Simulation summary

With PBEsol, we obtain for a neutral H interstitial defect in IrCuAl<sub>4</sub> in #166 (simulation box of 24 atoms) a N(E) within ~0.4 eV of E<sub>F</sub> of 0.358 states/eV per atom. With PBE+D3(BJ), we obtain for an Ag dopant on a Cd site (next to 3 S and 3 Se) in Cd<sub>4</sub>Mg<sub>2</sub>S<sub>3</sub>Se<sub>3</sub> in #164 (Ag doping level: 25%) (remark: doubtful) a N(E) within ~0.4 eV of E<sub>F</sub> of 0.301 states/eV per atom.